Simulation summary

Within ωB97X-D3(BJ), gaseous CoCl(tmeda) (name: chloro(tetramethylethylenediamine)cobalt) is found to have a Co Hirshfeld charge of -0.02 e, a Cl Hirshfeld charge of -0.41 e, a Hirshfeld charge on the tetramethylethylenediamine ligand of 0.43 e, a Hirshfeld atomic spin population of cobalt of 1.91, a Hirshfeld atomic spin population of chlorine of 0.05 and a Hirshfeld spin population on the tetramethylethylenediamine ligand of 0.04.
gaseous CoS⁺ (quintet, cation of: cobalt monosulfide) was studied in ωB97X-D3(BJ), where its Co Hirshfeld charge equals 0.77 e, its S Hirshfeld charge equals 0.23 e, its Hirshfeld atomic spin population of cobalt equals 2.50 and its Hirshfeld atomic spin population of sulfur equals 1.50.